First-principles data

DFT-PBEsol run on LaY2C3O9F3 (Amm2, orthorhombic) (remark: doubtful: the cell and its end members may not have kept one structure) finished: enthalpy of mixing ΔH_mix from the P-62m end members LaCO3F and YCO3F = 7.812 meV/atom